La8ZnIn2 (#12); r²SCAN; states at the Fermi level per eV per atom of its element (La 5d): 1.00; states at the Fermi level per eV per atom of its element (La 4f): 0.12; states at the Fermi level per eV per atom of its element (Zn 3d): 0.017; states at the Fermi level per eV per atom of its element (In 5s): 0.019; states at the Fermi level per eV per atom of its element (In 5p): 0.26